DFT results

We ran RPBE on N at the Mo Σ3 (111) symmetric tilt GB with [1-10] tilt axis (bcc) (1 solute atom per 0.69 nm²) (remark: the same calculation in r2SCAN missed its lab check) and found that its segregation energy from an interstitial site in bulk Mo (negative if bound) (most stable site) is -2.25 eV.